Calculated properties

[a mean-field microkinetic model on r2SCAN+rVV10//rev-vdW-DF2 (worse than guessing on published processes)] Ru(EtCp)2/O3/H2 thermal ALD process for Ru on Ru(10-11), doses: 10 Pa for 2 s then 100 Pa for 10 s then 100 Pa for 10 s, with 5 s purges (remark: this model missed its lab check; the model has no sink for the precursor's carbon, so any that stays limits growth; saturation is unsure, as dense layers rebuild the surface; self-limited growth): net Ru growth per cycle (200 °C) = 0.23 atoms/nm², net Ru growth per cycle (300 °C) = 1.3 atoms/nm², net Ru growth per cycle (400 °C) = 1.2 atoms/nm²